Calculated properties

Calculations on an O atom (bonded to 2 In and 1 Ga; 3.00 Å from the defect) at an O vacancy (charge 0; the missing O was bonded to 1 In and 2 Ga; nearest metals Ga at 1.2 Å, In at 2.2 Å, Ga at 2.6 Å, Ga at 2.8 Å and Ga at 3.5 Å) in non-crystalline In-Ga oxide of metal composition In:Ga = 1:2 with r2SCAN (remark: such values missed their lab check; a learned potential made the glass) yield an oxygen-17 quadrupolar coupling C_Q of 4.40 MHz and an asymmetry ηQ of the quadrupole coupling tensor of 0.44.